At the HSE06 hybrid DFT level, Zr2W2N3 (zirconium tungsten nitride) (C2/m, No. 12) (+1.6% [100] uniaxial strain, lateral dimensions fixed) shows a calculated band gap of 0.0 eV.